DFT results

tetragonal (P42/nmc) HfO$_{2}$:Ba with Ba at a cation-site fraction of 3.12% and compensating V_O at an O-site fraction of 1.56%, film constrained in plane to the (001) net of the polar phase, biaxially strained by 0%, own lowest-energy orientation, alloy modeled by one Hf$_{31}$BaO$_{63}$ SQS by DFT (LDA) (remark: not checked against measurements; the tetragonal cell is distorted, and is tetragonal only on average) => shortest pseudocubic lattice parameter 4.979 Å, intermediate axis length of the pseudocubic unit cell 5.053 Å, longest pseudocubic lattice parameter 5.202 Å